Simulation summary

La4Sb2PN2 (C2/m)
functional: r2SCAN+rVV10
field gradient Vzz (N): -1.13 ×10²¹ V/m²
field gradient's asymmetry (N): 0.12
quadrupole coupling size (N): 0.556 MHz
highest NQR line (N): 0.434 MHz

CrPd14Ge (P4/mmm)
functional: r²SCAN
field gradient Vzz (Cr): 1.09 ×10²¹ V/m²
field gradient's asymmetry (Cr): 0.00
quadrupole coupling size (Cr): 3.97 MHz
highest NQR line (Cr): 1.99 MHz
field gradient Vzz (Ge): -2.16 ×10²¹ V/m²
field gradient's asymmetry (Ge): 0.00

MgHf2In3 (Cmmm)
functional: r²SCAN
field gradient Vzz (Mg): 1.38 ×10²¹ V/m²
field gradient's asymmetry (Mg): 0.63
quadrupole coupling size (Mg): 6.66 MHz
highest NQR line (Mg): 1.87 MHz
field gradient Vzz (Hf): 9.91 ×10²¹ V/m²
field gradient's asymmetry (Hf): 0.29

V2CS (R-3m)
functional: r²SCAN
field gradient Vzz (S): 3.30 ×10²¹ V/m²
field gradient's asymmetry (S): 0.00
quadrupole coupling size (S): 5.55 MHz
highest NQR line (S): 2.77 MHz

YCu3Zn2 (Cmmm)
functional: r²SCAN
field gradient Vzz (Y): 4.57 ×10²¹ V/m²
field gradient's asymmetry (Y): 0.23
field gradient Vzz (Zn): 3.59 ×10²¹ V/m²
field gradient's asymmetry (Zn): 0.36
quadrupole coupling size (Zn): 10.6 MHz
highest NQR line (Zn): 3.10 MHz

Cd4PoSe3 (Pmm2)
functional: r2SCAN+rVV10
field gradient Vzz (Po): -17.3 ×10²¹ V/m²
field gradient's asymmetry (Po): 0.74

CsAgBiBr6 (C2)
functional: r2SCAN+rVV10
field gradient Vzz (Bi): 13.0 ×10²¹ V/m²
field gradient's asymmetry (Bi): 0.75
quadrupole coupling size (Bi): 133 MHz
highest NQR line (Bi): 21.1 MHz

MnPdAu2 (P4/mmm)
functional: r²SCAN
field gradient Vzz (Mn): 0.84 ×10²¹ V/m²
field gradient's asymmetry (Mn): 0.00
quadrupole coupling size (Mn): 6.71 MHz
highest NQR line (Mn): 2.01 MHz
field gradient Vzz (Pd): -3.49 ×10²¹ V/m²
field gradient's asymmetry (Pd): 0.00

V8Sn (I4/mmm)
functional: r²SCAN
field gradient Vzz (Sn): 8.32 ×10²¹ V/m²
field gradient's asymmetry (Sn): 0.03

Ca2MnTcN4 (Pmmn)
functional: r²SCAN
field gradient Vzz (Ca): -2.62 ×10²¹ V/m²
field gradient's asymmetry (Ca): 0.25
quadrupole coupling size (Ca): 2.58 MHz
highest NQR line (Ca): 0.549 MHz
field gradient Vzz (Mn): -1.92 ×10²¹ V/m²
field gradient's asymmetry (Mn): 0.20

ZrSnSi2O7 (C2)
functional: r²SCAN
field gradient Vzz (Zr): -7.91 ×10²¹ V/m²
field gradient's asymmetry (Zr): 0.48
quadrupole coupling size (Zr): 33.7 MHz
highest NQR line (Zr): 9.71 MHz
field gradient Vzz (Sn): 14.8 ×10²¹ V/m²
field gradient's asymmetry (Sn): 0.62

YCu2Sn (P6_3/mmc)
functional: r²SCAN
field gradient Vzz (Y): 1.19 ×10²¹ V/m²
field gradient's asymmetry (Y): 0.00
field gradient Vzz (Cu): -1.75 ×10²¹ V/m²
field gradient's asymmetry (Cu): 0.00
quadrupole coupling size (Cu): 9.32 MHz
highest NQR line (Cu): 4.66 MHz

Sc4MgIr3 (R-3m)
functional: r²SCAN
field gradient Vzz (Mg): -0.35 ×10²¹ V/m²
field gradient's asymmetry (Mg): 0.00
quadrupole coupling size (Mg): 1.70 MHz
highest NQR line (Mg): 0.509 MHz

Y12Cu5Al (Immm)
functional: r²SCAN
field gradient Vzz (Al): -1.01 ×10²¹ V/m²
field gradient's asymmetry (Al): 0.85
quadrupole coupling size (Al): 3.57 MHz
highest NQR line (Al): 0.966 MHz

ordered InTe0.5Se0.5 (I4_1/amd)
functional: r2SCAN+rVV10
field gradient Vzz (Se): 7.91 ×10²¹ V/m²
field gradient's asymmetry (Se): 0.00

MgBe2P2 (P-3m1)
functional: r²SCAN
field gradient Vzz (Mg): -0.133 ×10²¹ V/m²
field gradient's asymmetry (Mg): 0.00
quadrupole coupling size (Mg): 0.638 MHz
highest NQR line (Mg): 0.191 MHz
field gradient Vzz (Be): 0.078 ×10²¹ V/m²
field gradient's asymmetry (Be): 0.00

Ba2Mg16Ga (R3m)
functional: r²SCAN
field gradient Vzz (Ga): -3.41 ×10²¹ V/m²
field gradient's asymmetry (Ga): 0.00
quadrupole coupling size (Ga): 14.1 MHz
highest NQR line (Ga): 7.06 MHz

YCuGa3 (I4mm)
functional: r²SCAN
field gradient Vzz (Y): 4.58 ×10²¹ V/m²
field gradient's asymmetry (Y): 0.00
field gradient Vzz (Cu): -1.29 ×10²¹ V/m²
field gradient's asymmetry (Cu): 0.00
quadrupole coupling size (Cu): 6.89 MHz
highest NQR line (Cu): 3.44 MHz

Pt6Bi2P (C2/m)
functional: r²SCAN
field gradient Vzz (Bi): -7.88 ×10²¹ V/m²
field gradient's asymmetry (Bi): 0.82
quadrupole coupling size (Bi): 80.5 MHz
highest NQR line (Bi): 12.6 MHz
field gradient Vzz (P): -1.36 ×10²¹ V/m²
field gradient's asymmetry (P): 0.56

Cs3Rb2NpO6 (C2/m)
functional: r²SCAN
field gradient Vzz (Rb): 9.42 ×10²¹ V/m²
field gradient's asymmetry (Rb): 0.10
quadrupole coupling size (Rb): 30.4 MHz
highest NQR line (Rb): 15.2 MHz
field gradient Vzz (Np): -6.09 ×10²¹ V/m²
field gradient's asymmetry (Np): 0.39

C12H11NO3 (Pc)
functional: r2SCAN+rVV10
field gradient Vzz (N): -2.96 ×10²¹ V/m²
field gradient's asymmetry (N): 0.41
quadrupole coupling size (N): 1.46 MHz
highest NQR line (N): 1.25 MHz

La2Ru2Ga2B (C2/m)
functional: r²SCAN
field gradient Vzz (B): -1.63 ×10²¹ V/m²
field gradient's asymmetry (B): 0.21
quadrupole coupling size (B): 1.60 MHz
highest NQR line (B): 0.807 MHz

Y3RhO (Cmcm)
functional: r²SCAN
field gradient Vzz (Rh): 5.64 ×10²¹ V/m²
field gradient's asymmetry (Rh): 0.11
field gradient Vzz (O): 1.70 ×10²¹ V/m²
field gradient's asymmetry (O): 0.36
quadrupole coupling size (O): 1.05 MHz
highest NQR line (O): 0.308 MHz

TlSn2(PO4)3 (R-3c)
functional: r²SCAN
field gradient Vzz (Tl): -13.1 ×10²¹ V/m²
field gradient's asymmetry (Tl): 0.00
field gradient Vzz (Sn): -1.51 ×10²¹ V/m²
field gradient's asymmetry (Sn): 0.00
field gradient Vzz (P): -0.68 ×10²¹ V/m²
field gradient's asymmetry (P): 0.62